| Formula | Space group | Case | Theory | Remark | E_a(H₂O(g) dissociative adsorption, RPBE) [eV] | RPBE energy barrier for H₂O dissociation from the molecularly adsorbed state [eV] | RPBE transition-state energy for H₂O dissociation [eV] |
|---|---|---|---|---|---|---|---|
| Rh3Cd2P | P4132 | (110) surface | RPBE | on (110), next to Rh | 0.53 | 0.81 | 0.53 |